Computed values

tetragonal K₂CdGeSe₄ (space group I4̄) by DFT-r2SCAN -> lowest ω_opt(Γ) (< 0 if imaginary) 39.66 cm^-1, average high-frequency dielectric constant 4.871, orientationally averaged refractive index in the long-wavelength limit 2.207, Δn (ne − no) -0.107
orthorhombic SnPbGe₄ (space group Imm2), +6.75% shear strain between [010] and [100] by DFT-HSE06 -> lowest ω_opt(Γ) (< 0 if imaginary) 35.21 cm^-1
orthorhombic Pd₄Ga (space group Cmmm), on the lattice of Pd4Si by DFT-PBEsol -> lowest ω_opt(Γ) (< 0 if imaginary) 121.0 cm^-1
rhombohedral CaMnF₆ (space group R3̄) by DFT-PBEsol (remark: doubtful: two programs disagree under PBEsol) -> lowest ω_opt(Γ) (< 0 if imaginary) 77.61 cm^-1
HfTi2V6Mn3 (space group Immm) by DFT-r2SCAN -> lowest ω_opt(Γ) (< 0 if imaginary) 131.7 cm^-1
cubic CaAgRhH₆ (space group F4̄3m), -0.75% uniaxial strain along [001] by DFT-PBEsol -> lowest ω_opt(Γ) (< 0 if imaginary) -138.2 cm^-1, average high-frequency dielectric constant 5.968, orientationally averaged refractive index in the long-wavelength limit 2.443, Δn (ne − no) -0.005
trigonal NaScSSe (space group P3m1) by PET-OMat-S (machine-learned potential) -> lowest ω_opt(Γ) (< 0 if imaginary) 100.3 cm^-1
tetragonal BeCu₂SiS₄ (space group I4̄2m) by DFT-PBEsol -> lowest ω_opt(Γ) (< 0 if imaginary) 107.5 cm^-1, isotropic average of the lattice thermal conductivity tensor at room temperature 11.24 W/(m·K), κL (⊥ c, 300 K) 12.11 W/(m·K), c-axis lattice thermal conductivity at room temperature 9.508 W/(m·K), mean phonon thermal conductivity κph at room temperature, excluding phonon-isotope scattering 11.39 W/(m·K)
tetragonal BaRuAs (space group P4/nmm) by MACE-MPA-0 (machine-learned potential) -> lowest ω_opt(Γ) (< 0 if imaginary) 55.63 cm^-1
BaPbF4 (space group P4/mmm) by PET-MAD-S 1.6 (machine-learned potential) -> lowest ω_opt(Γ) (< 0 if imaginary) 44.69 cm^-1
LuFeNO (space group P4/mmm) by DFT-HSE06 -> lowest ω_opt(Γ) (< 0 if imaginary) 83.83 cm^-1
Ca3SeC3 (space group P-6m2), -1.5% uniaxial strain along [0001] by SG4 -> lowest ω_opt(Γ) (< 0 if imaginary) 79.60 cm^-1
CaMg3Se4 (space group Cm), at 3 GPa by DFT-PBEsol -> lowest ω_opt(Γ) (< 0 if imaginary) 56.24 cm^-1, average high-frequency dielectric constant 5.226, orientationally averaged refractive index in the long-wavelength limit 2.286
Pb4GeS3Se2 (space group I4mm), on the lattice of Pb4SnS3Se2 by DFT-r2SCAN -> lowest ω_opt(Γ) (< 0 if imaginary) -115.7 cm^-1
monoclinic NaLiCdO₂ (space group C2/m), +2.25% biaxial strain in the (001) plane by DFT-r2SCAN -> lowest ω_opt(Γ) (< 0 if imaginary) 49.86 cm^-1
orthorhombic In₂SnTeO₈ (space group Cmmm), at 2 GPa by DFT-PBEsol -> lowest ω_opt(Γ) (< 0 if imaginary) 68.06 cm^-1